DFT results

Task: estimate the r2SCAN result for the (100) facet of HfCoSi2 [#63] (d_slab = 9.3 Å).
Answer: surface energy γ 1.97 J/m^2

Task: estimate the r2SCAN result for V substituting for Si in Lu2Si2O7 [C2/m] (1 in 6).
Answer: total spin magnetic moment of the cell 1 μ_B and largest local spin magnetic moment μ_spin 0.781 μ_B

Q: What does PBEsol give for the (100) facet of BaAg4Sb2 [#136] (d_slab = 8.5 Å)?
A: The surface energy γ is 0.62 J/m^2.

Q: What does r2SCAN give for a K-on-La substitution (KLa) (9-fold site) in La3Al2O7 [#139] (1 in every 12 substituted)?
A: The density of states within about 0.4 eV of the Fermi energy is 0.085 states/eV per atom.

Q: What does r2SCAN give for Ni2CuAl [#119]?
A: The density of states within about 0.2 eV of the Fermi energy is 0.488 states/eV per atom and the Fermi velocity averaged over the Fermi surface is 5.014 10⁵ m/s.

Q: What does rev-vdW-DF2 give for CsO [#64]?
A: The computed largest spacing between adjacent energy levels near the Fermi level is 1.579 eV and the computed HOMO-LUMO energy gap ΔEHL is 1.579 eV.

Q: What does r²SCAN+rVV10 give for a neutral missing Zr atom (VZr) in ZrMnRh2 [#225] (32-atom supercell, referenced to the pure elements)?
A: The E_form is 3.94 eV.

Task: estimate the BEEF-vdW result for ordered ReSe0.5Te1.5 [#2].
Answer: directionally averaged hole effective mass (harmonic mean) 0.584 m0

Task: estimate the PBEsol result for Ir substituting for Al in NiAs-type AlP [P63/mmc] (1 in 24).
Answer: density of states within about 0.4 eV of the Fermi energy 0.176 states/eV per atom

Task: estimate the PBEsol result for the (001) facet of Ba2MnO4 [#139] (d_slab = 13.1 Å) (remark: not the ground state).
Answer: total magnetic moment per atom 0.43 μB/atom

Q: What does PBEsol give for CuIn5 [#140]?
A: The density of states within about 0.4 eV of the Fermi energy is 0.368 states/eV per atom.

Task: estimate the PBEsol result for a P-on-Ti substitution (PTi) in anatase TiO2 (1 in every 10 substituted) (remark: doubtful).
Answer: total spin magnetic moment of the cell 0.084 μ_B and largest local spin magnetic moment μ_spin 0.013 μ_B